First-principles data

Calculations on intermetallic ScZrFe<sub>3</sub>Al in P6<sub>3</sub>mc, no. 186 with r2SCAN yield a maximum local magnetic moment of 2.41 μB, a μ<sub>0M</sub> of 0.00 T, a magnitude of the spin polarization at the Fermi level of 0.00 % and an energy by which FM order is favored over the best competing order of -43 meV per magnetic atom.